Simulation summary

Calculations on boundary diffusion of Ta in hcp Ru along the (11-23)[1-100] symmetric tilt boundary with r2SCAN (remark: this method missed its lab check; may depend on the cell's width) yield a total activation energy for diffusion along [1-100] of 3.25 eV, a total activation energy for diffusion along [11-2-2] of 3.29 eV, an activation energy difference relative to bulk diffusion, along the easiest direction of -1.85 eV and an activation energy in the easiest direction minus the bulk value, plus the segregation energy of -2.69 eV.